Computed values

Task: estimate the DFT (r2SCAN) result for Cu1 La1 S3 Sn1 (P2₁/m) (-1% biaxial strain in the (001) plane) (remark: doubtful: it relaxed to a cell whose proportions differ from the given one's by over 8%).
Answer: εs 17.3